Calculated properties

gaseous RhOBr2, name: dibromooxorhodium; r2SCAN-D4//ωB97X-D3(BJ); ΔE_elec (quartet − doublet): 0.45 eV
gaseous IrF3⁺, doublet, cation of: iridium trifluoride; PBE0-D3(BJ)//ωB97X-D3(BJ) (remark: a ground state's spin is unsure); ΔE_elec (quartet − doublet): -0.04 eV
gaseous MoOFCl⁻, doublet, anion of: chlorofluorooxomolybdenum; r2SCAN-D4//ωB97X-D3(BJ); ΔE_elec (quartet − doublet): 0.19 eV
gaseous FeCl2(CO)4⁺, doublet, cation of: tetracarbonyldichloroiron; PBE0-D3(BJ)//ωB97X-D3(BJ); ΔE_elec (quartet − doublet): 0.26 eV; electronic energy of the sextet relative to the doublet: 0.40 eV
gaseous IrBr3⁻, doublet, anion of: iridium tribromide; PBE0-D3(BJ)//ωB97X-D3(BJ) (remark: a ground state's spin is unsure); ΔE_elec (quartet − doublet): 0.03 eV
gaseous Ru(PhEt)⁺, doublet, cation of: (ethylbenzene)ruthenium; B2GP-PLYP-D3(BJ)//ωB97X-D3(BJ); ΔE_elec (quartet − doublet): 0.55 eV
gaseous IrI3⁻, doublet, anion of: iridium triiodide; PBE0-D3(BJ)//ωB97X-D3(BJ) (remark: a ground state's spin is unsure); ΔE_elec (quartet − doublet): 0.04 eV
gaseous RuMeCl3⁺, doublet, cation of: trichloro(methyl)ruthenium; ωB97M-V//ωB97X-D3(BJ); ΔE_elec (quartet − doublet): 0.16 eV
gaseous OsS2⁺, doublet, cation of: osmium disulfide; B2GP-PLYP-D3(BJ)//ωB97X-D3(BJ) (remark: spin-contaminated); ΔE_elec (quartet − doublet): 0.30 eV
gaseous Mo(CO)2(PMe3)⁺, doublet, cation of: dicarbonyl(trimethylphosphine)molybdenum; r2SCAN-D4//ωB97X-D3(BJ); ΔE_elec (quartet − doublet): 0.58 eV
gaseous RuMeF3⁺, doublet, rearranged, cation of: trifluoro(methyl)ruthenium; r2SCAN-D4//ωB97X-D3(BJ) (remark: a ground state's spin is unsure; lacks the spin-orbit correction); ΔE_elec (quartet − doublet): -0.61 eV
gaseous W(CO)4⁺, doublet, cation of: tetracarbonyltungsten; r2SCAN-D4//ωB97X-D3(BJ); ΔE_elec (quartet − doublet): 0.53 eV
gaseous Ta(O)H⁻, doublet, anion of: hydridooxotantalum; r2SCAN-D4//ωB97X-D3(BJ); ΔE_elec (quartet − doublet): 0.23 eV
gaseous Mo(EtCp)(CO)2, name: dicarbonyl(ethylcyclopentadienyl)molybdenum; PBE0-D3(BJ)//ωB97X-D3(BJ); ΔE_elec (quartet − doublet): 0.18 eV
gaseous Rh(acac)⁻, doublet, anion of: (acetylacetonato)rhodium; r2SCAN-D4//ωB97X-D3(BJ) (remark: a ground state's spin is unsure); ΔE_elec (quartet − doublet): 0.09 eV
gaseous FeCp(SiH3)(CO)⁻, doublet, anion of: carbonyl(cyclopentadienyl)(silyl)iron; r2SCAN-D4//ωB97X-D3(BJ); ΔE_elec (quartet − doublet): 0.94 eV
gaseous Ru(NH2)2⁺, doublet, cation of: diamidoruthenium; ωB97M-V//ωB97X-D3(BJ); ΔE_elec (quartet − doublet): 0.23 eV
gaseous Fe(chd)(CO)2⁺, doublet, cation of: dicarbonyl(1,3-cyclohexadiene)iron; ωB97M-V//ωB97X-D3(BJ); ΔE_elec (quartet − doublet): 0.26 eV
gaseous TaOI⁻, doublet, anion of: iodooxotantalum; ωB97M-V//ωB97X-D3(BJ); ΔE_elec (quartet − doublet): 0.29 eV
gaseous Rh(NMe2)3⁺, doublet, cation of: tris(dimethylamido)rhodium; B2GP-PLYP-D3(BJ)//ωB97X-D3(BJ) (remark: a structure keeps a stray imaginary mode); ΔE_elec (quartet − doublet): 1.25 eV
gaseous Rh(hfac)⁻, doublet, anion of: (hexafluoroacetylacetonato)rhodium; r2SCAN-D4//ωB97X-D3(BJ); ΔE_elec (quartet − doublet): 0.60 eV
gaseous Ru(O2CH)2⁻, doublet, anion of: bis(formato)ruthenium; r2SCAN-D4//ωB97X-D3(BJ) (remark: a ground state's spin is unsure); ΔE_elec (quartet − doublet): 0.05 eV
gaseous WF3(NH2)⁻, doublet, anion of: amidotrifluorotungsten; B2GP-PLYP-D3(BJ)//ωB97X-D3(BJ); ΔE_elec (quartet − doublet): 0.25 eV
gaseous RuOF2⁻, doublet, anion of: difluorooxoruthenium; ωB97M-V//ωB97X-D3(BJ); ΔE_elec (quartet − doublet): 0.30 eV